| Formula | Space group | System | Theory | Remark | Equilibrium activation enthalpy of vacancy-assisted diffusion, with its most stable site as the zero of energy [eV] |
|---|---|---|---|---|---|
| hexagonal Hf | P63/mmc | Li solute | r²SCAN | this method missed its lab check on differences between solutes | 3.43 |
| cubic Al | Fm-3m | Y solute | optB86b-vdW on r2SCAN geometries | the same calculation in r2SCAN missed its lab check on differences between solutes | 0.83 |